Simulation summary

Formula; System; Theory; Remark; C_Q(¹⁷O) [MHz]; Asymmetry η_Q of the quadrupole coupling tensor
amorphous InGaZnO4 with a low mass density of 5.24 g cm⁻³; "O atom (neighbours Zn at 1.91 Å (which has 3 O), Ga at 1.91 Å (3 O), Zn at 1.92 Å (4 O), Zn at 2.11 Å (4 O); 2.74 Å from the defect) at an O vacancy (charge 0; the missing O was bonded to 1 In, 1 Ga and 1 Zn; nearest metals In at 1.4 Å, Ga at 1.4 Å, Zn at 2.6 Å, Zn at 3.4 Å and Zn at 3.5 Å)"; HSE06 on r2SCAN geometries; "such values missed their lab check; a learned potential made the glass"; -2.11; 0.71